Formula & Symmetry & System & Theory & Remark & Result \\
\hline
4H-silicon carbide & - & complex of a boron substitutional on silicon and a vanadium substitutional on silicon, 4H polytype, charge -1, spin 1/2, on the hexagonal site of Si and the quasi-cubic site of Si, about C1 symmetry, nucleus: Si with 4 C at 1.87 to 1.90 Å, 3.2 Å from the atom with the most spin & PBEsol on HSE06 geometries & the isotropic part lacks core polarization & isotropic ²⁹Si hyperfine coupling a -37.5 MHz; axial ²⁹Si hyperfine coupling b (A∥ = a + 2b) -1.94 MHz \\
a-Ga-Zn-O (cation ratio Ga:Zn = 1:5) & - & O atom (bonded to 1 Ga and 3 Zn; 3.88 Å from the defect) at interstitial H (charge -1; as a hydroxyl; nearest metals Zn at 2.3 Å, Zn at 2.3 Å, Zn at 2.4 Å, Zn at 2.4 Å and Zn at 2.5 Å) & HSE06 on r2SCAN geometries & such values missed their lab check; a learned potential made the glass; it may ionize in a larger cell; metals trap two of the electrons, and in HSE06 such forms are almost never as stable as charge +1; includes a lasting rearrangement of the glass & quadrupole coupling C_Q of ¹⁷O -2.69 MHz \\
HfO2 & Pca21 & Ta on Hf's site, charge 0, spin 1/2, about C1 symmetry & HSE06 & the electron may be partly the host's own & net spin on all the Hf atoms 0.06 electrons; net spin on all the O atoms 0.23 electrons; net spin on all the Ta atoms 0.71 electrons \\
a single Ag adatom on monolayer 1T-SnS2 & - & - & HSE06+D3(BJ)//r2SCAN+rVV10 & the same calculation in r2SCAN+rVV10 missed its lab check on metal adatoms; the program warned about an electronic state; may depend on the cell and k-mesh & adsorption energy from the free atom (negative if bound) -1.565 eV \\
wurtzite zinc oxide & - & phosphorus substitutional on oxygen (PO), with the pure elements as reservoirs & r2SCAN with HSE06 band edges & an unsure finite-size correction; not checked against measurements & formation energy with Fermi level in mid gap 4.51 eV; most stable charge with Fermi level in mid gap 3 e \\
adsorbed CH$_3$NH on the Al-terminated ZrAl$_3$(110) slab in the D0₂₃ structure & - & - & rev-vdW-DF2 & this method missed its lab check & formation energy (against CH4(g), NH3(g) and H2(g)) -0.61 eV \\
Si–N bond cleavage by F⁻ in the silicon nitride cluster model SiF$_3$-NHSi(NH$_2$)$_3$ in aqueous solution & - & 3 further explicit waters, etchant at 1 mol/L, associative path & PBE0-D3(BJ)/SMD//B3LYP-D4 & this method missed its lab check & Gibbs energy of the reactant complex relative to the separated reactants (25 °C) 18.8 kJ/mol; Gibbs energy of the first transition state relative to the separated reactants (Si-F forms, 25 °C) 40.6 kJ/mol; Gibbs energy of the first intermediate relative to the separated reactants (adduct, 25 °C) -20.7 kJ/mol; Gibbs energy of the second transition state relative to the separated reactants (Si-O forms, 25 °C) 20.3 kJ/mol; Gibbs energy of the second intermediate relative to the separated reactants (adduct, 25 °C) 14.3 kJ/mol; Gibbs energy of the third transition state relative to the separated reactants (H transfer, 25 °C) 14.5 kJ/mol \\
Al & Fm-3m & randomly placed W atoms on Al sites, 5.8 per 100 lattice sites, atoms at rest, averaged over directions & r2SCAN + Kubo-Greenwood on PBEsol geometries & - & residual resistivity 44.8 μΩ cm; residual resistivity per defect concentration 7.8 μΩ cm per % of sites \\
clean TiO$_2$ anatase (101) & - & ordered monolayer of the phosphonic acid C11H26NO3P (R-PO(OH)2 → RPO3H* + H*, R = 11-aminoundecyl, H* on a surface anion) & BEEF-vdW on rev-vdW-DF2 geometries & not checked against measurements; a small difference, which magnifies errors & reaction energy per added molecule (on going from 2.58 to 3.45 per nm², negative if favourable) -2.4 eV \\
bare Ta(110) & - & ordered monolayer of the alcohol C8H18O (R-OH → RO* + ½ H2, R = octyl), 4.35 molecules per nm², 1 per cell & optB88-vdW on rev-vdW-DF2 geometries & this kind of calculation missed its lab check; such changes were mostly too negative; noisy by about 0.05 eV & change in work function on coating -2.27 eV \\
Nb2N & P-31m & Hf migration by the vacancy mechanism, on Nb's site, paired with a vacancy of Nb & RPBE on r2SCAN geometries & not checked against measurements & solute-vacancy binding energy (positive if they attract) 0.01 eV \\
corundum (aluminum oxide) & - & nickel at an interstitial site (Ni$_{i}$), net spin 2 μB at charge +2 and 1 μB at charge +1 & HISS & such values missed their lab check & emission width at 0 K (electron capture at charge +2) 0.82 eV; emission width at 0 K (hole capture at charge +1) 0.83 eV \\
gas-phase ion-pair formation e⁻ + Hf(NMe2)3(OSiH3) → Hf(NMe2)3⁺ + SiH3O⁻ + e⁻ & - & - & ωB97M-V//ωB97X-D3(BJ) & not checked against measurements & thermochemical threshold energy at 0 K 8.28 eV \\
a-Ga-Zn-O (cation ratio Ga:Zn = 1:1) & - & Zn atom (neighbours O at 1.85, 1.92 and 1.95 Å; nearest metal Ga at 2.64 Å; 2.34 Å from the defect) at an O vacancy (charge +2; the missing O was bonded to 1 Ga and 3 Zn; nearest metals Ga at 2.1 Å, Zn at 2.2 Å, Zn at 2.3 Å, Zn at 2.4 Å and Zn at 3.7 Å) & r2SCAN & such values missed their lab check; a learned potential made the glass & quadrupole coupling C_Q of ⁶⁷Zn 48.6 MHz; field-gradient asymmetry η 0.66 \\
silanol-terminated SiO$_2$ (α-cristobalite, (101) face) with 4.9 single ≡Si–OH sites per nm² & - & C atom (in C4H9O2Sb; bonded to H, O and C) of the adsorbed product of the step O-Sb(OEt)2* + H → O-Sb(OEt)(OCHMe)* + H2 (earlier: Sb(OEt)3 binds at O-H and loses OEt as EtOH), coverage 0.61 per nm² & HSE06 ΔSCF on r2SCAN+rVV10 geometries & not checked against measurements; the product may have lower forms; less sure, as electrons probably drifted into a level that the hole pulls down; about the mean of a spin-split line & core-level C 1s binding-energy shift (relative to C bonded to 2 H, O and C in gaseous Sb(OEt)3) -0.68 eV \\
regular network Si-O bond near the interface of a-SiO$_2$ with an a-La$_2$O$_3$ overlayer & - & 2.7 Å into the amorphous SiO2 from interface 1, total charge 0, reaction: Si-O + NH3 → Si-NH2 + H-O & RPBE + transition-state theory with a kT/h prefactor & one path at one site in one model; not checked against measurements & log10 of the zero-point-corrected forward rate per second (at 125 °C) -17.9; log10 of the zero-point-corrected forward rate per second (at 400 °C) -5.1; log10 of the zero-point-corrected reverse rate per second (at 125 °C) -20.9; log10 of the zero-point-corrected reverse rate per second (at 400 °C) -6.9 \\
near-interface C vacancy at nitrided SiO$_2$ on the polar faces of 4H-SiC & - & 6.4 Å into the 4H-SiC from interface 1, the Si face, (0001), of 4H-SiC against nitrided SiO2, at a site bonded to 4 Si & r2SCAN & one site in one model; shallow levels aren't counted & stable charge with the Fermi level at the VBM of 4H-SiC 2 e; stable charge with the Fermi level at the CBM of 4H-SiC -2 e \\
complexation of aqueous [WO(C$_6$H$_4$O$_2$)(C$_6$H$_5$O$_2$)(OH)] by C$_6$H$_6$O$_2$ to form [WO(C$_6$H$_4$O$_2$)(C$_6$H$_5$O$_2$)$_2$] with loss of H$_2$O & - & ligand, in any protonation state: catecholate & PBE0-D3(BJ)/SMD//B3LYP-D4 with no outer waters & not checked against measurements, and ωB97M-V/SMD's mean absolute error on binding constants is 9.3 log units & log10 of the equilibrium constant at 25 °C -1.0 \\
H/AlN(0001) & - & neutral B atom on Al's site, H on three top atoms in four, 1.00 nm² cell & RPBE//r2SCAN+rVV10 & r2SCAN+rVV10 missed its lab check & segregation energy from the fifth atomic layer to the top atomic layer (a covered site) (negative if favourable) -1.01 eV; segregation energy from the fifth atomic layer to the top atomic layer (a threefold site) (negative if favourable) -1.36 eV; segregation energy from the fifth atomic layer to the third atomic layer (negative if favourable) -0.20 eV \\
a-In-Zn-O (cation ratio In:Zn = 2:1) & - & O atom (bonded to 3 In and 1 Zn; 3.28 Å from the defect) at interstitial H (charge +1; as a hydroxyl; nearest metals Zn at 2.4 Å, In at 2.6 Å, In at 2.7 Å, In at 2.7 Å and Zn at 3.0 Å) & r2SCAN & such values missed their lab check; a learned potential made the glass; includes a lasting rearrangement of the glass & quadrupole coupling C_Q of ¹⁷O 2.63 MHz; field-gradient asymmetry η 0.83 \\
polar orthorhombic (Pca21) Hf$_{0.5}$Zr$_{0.5}$O$_2$ with Zn on 3.12% of the cation sites and compensating vacancies on 1.56% of the O sites & - & (111) film at +2% biaxial strain, one quasi-random Zr16Hf15ZnO63 cell & r2SCAN+rVV10 & not checked against measurements & lattice constant a 5.297 Å; lattice constant b 5.082 Å; lattice constant c 5.104 Å \\
outward diffusion of H at the Mo/Si-terminated tetragonal MoSi2(110) surface & - & the most weakly bound atom of an adsorbed layer of 9.3 H atoms/nm² (5 per cell), with the others left on the surface, from its most stable site 2.15 to 4.3 Å deep to that up to 2.15 Å deep, no tunneling & BEEF-vdW + harmonic transition-state theory on rescaled rev-vdW-DF2 geometries and vibrations & not checked against measurements & log10 of the rate constant in s⁻¹ (200 °C) 8.3; log10 of the rate constant in s⁻¹ (300 °C) 9.2; log10 of the rate constant in s⁻¹ (400 °C) 9.8 \\
Y$_2$Si$_2$O$_7$ in non-crystalline form & - & reaction Si-O + NH3 → Si-NH2 + H-O of one molecule with one Si-O bond, mean over 3 typical bonds & r2SCAN+rVV10 & barely checked against measurements; a learned potential made the glass; probably about 0.2 eV too low, to judge by coupled cluster on molecules; the search is unsure in glasses with a metal; at some sites a higher saddle may lie on the way; at some sites it includes a lasting rearrangement of the glass; at some sites the H passes by way of another atom & transition-state energy (relative to the free gas and the empty glass) 2.48 eV \\
monoclinic gallium(III) oxide & - & lithium–zirconium defect pair (LiGa–ZrGa), charge +1, spin 1, on the Ga site with 4 O at a mean 1.84 Å and the Ga site with 6 O at a mean 2.00 Å, about C1 symmetry & r2SCAN on HSE06 geometries & - & net spin on all the Ga atoms -0.04 electrons; net spin on all the Li atoms -0.01 electrons; net spin on all the O atoms 2.05 electrons; net spin on all the Zr atoms 0.00 electrons \\
interstitial H in amorphous In-Ti oxide (In:Ti = 5:1) & - & mean over samples & HSE06 + transition-state theory with r2SCAN prefactors & a learned potential made the glass; the activation energy is too high, to judge by measurements on In-Ga-Zn oxides & activation energy of the defect's diffusivity (charge +1, 100 to 400 °C) 1.29 eV \\
nickel monoaluminide (NiAl) & Pm$\bar{3}$m & random distribution of Si on the Al sublattice, 11.8 per 100 lattice sites, or 24% of the Al sites & r2SCAN on PBEsol geometries & - & density of states at the Fermi level 0.32 states/(eV atom) \\
reaction Ti(CH3)* + H* → Ti* + CH4* on Si/Ti-terminated C54-TiSi2(131) (axes a < b < c) & - & - & harmonic transition-state theory on optB88-vdW//rev-vdW-DF2 & the same calculation in rev-vdW-DF2 missed its lab check on barriers; the saddle is only one stage's, and another may be higher; DFT didn't follow the whole path & log10 of the forward rate constant in s⁻¹ (200 °C, per site at unit coverages) 3.4; log10 of the forward rate constant in s⁻¹ (300 °C, per site at unit coverages) 5.1; log10 of the forward rate constant in s⁻¹ (400 °C, per site at unit coverages) 6.4; log10 of the backward rate constant in s⁻¹ (300 °C, per site at unit coverages) 6.4 \\
substitutional Cl at the O site in low-density amorphous InGaZnO$_4$ (ρ = 5.53 g/cm³) & - & at an O site originally bonded to Ga at 1.85 Å, Zn at 1.93 Å, In at 2.14 Å & HISS & a learned potential made the glass; not checked against measurements; one site in one model; one of its charges may have a lower form; the ion has left its site, so it's more like an interstitial near a neutral vacancy; includes a lasting rearrangement of the glass & transition level below conduction band (+1/-1) -0.16 eV \\
Pt(110)/P21/c-Hf$_{0.5}$Zr$_{0.5}$O$_2$(001)/Pt(110) heterostructure in short circuit & - & 8 cation planes thick, ordered alloy, clamped to the polar phase's lattice, twofold axis a along the polar phase's long axis, fcc Pt strained to fit the film, abrupt single-domain model, planes counted from an interface, mean of both sides & r2SCAN+rVV10 & not checked against measurements; the electrode is strained by up to 5.7%; an electrode reconstructed & density of states at the Fermi level in cation plane 1 0.043 per eV per cation; density of states at the Fermi level in cation plane 2 0.0023 per eV per cation; density of states at the Fermi level in cation plane 3 0.00015 per eV per cation; density of states at the Fermi level in cation plane 4 7.6e-06 per eV per cation \\
zirconium diboride (ZrB$_2$) & P6/mmm & zinc impurity atoms dissolved, rich limits set by the pure elements or spontaneous vacancies, ignoring other compounds & r2SCAN & not checked against measurements; may not be converged with the cell's size; this route is in doubt & equilibrium activation energy of diffusion as an interstitial, from its most stable site (Zr-rich) 9.76 eV; equilibrium activation energy of diffusion as an interstitial, from its most stable site (B-rich) 9.49 eV \\
hafnium monosilicide (HfSi) & Pnma & added Hf atom, having taken the site of one Si, which it pushed off & PBEsol + defect scattering theory & not checked against measurements; only the initial slope, as a whole at.% may add far less; less reliable, as a host atom has left its site; spin-orbit coupling would change it & residual resistivity in the dilute limit (averaged over directions) 123 μΩ cm per at.% \\
polar orthorhombic (Pca21) Hf$_{0.5}$Zr$_{0.5}$O$_2$ with La on 12.5% of the cation sites and compensating vacancies on 3.12% of the O sites & - & clamped to the polar phase's (001) plane at 0% biaxial strain, in its own lowest orientation, one quasi-random Hf14Zr14La4O62 cell & PBEsol & not checked against measurements & energy relative to the polar Pca21 film 0.0 meV per formula unit \\